Simulation summary

monoclinic HfO2, diffusion of interstitial titanium, path: the lowest for long-range travel along one line, charge +4 | r2SCAN meta-GGA (remark: a rival form or path lies close; it may have changed its form; not checked against measurements) | migration energy at -2% biaxial strain in the (001) plane: 2.407 eV | migration energy at +2% biaxial strain in the (001) plane: 2.413 eV
β-Ga2O3, diffusion of interstitial aluminum, path: the lowest for long-range travel along one line, charge +3 | r2SCAN meta-GGA (remark: a rival form or path lies close; it may have changed its form; not checked against measurements) | migration energy at -2% biaxial strain in the (001) plane: 0.972 eV